Calculated properties

rVV10 predicts that ordered VS$_{0.5}$Se$_{1.5}$ (Pmm2) (on the lattice of Mo2SSe3) has a calculated band gap of 0.00 eV.

HSE06+D3 predicts that TeAsCl (P3m1) has a calculated band gap of 1.78 eV.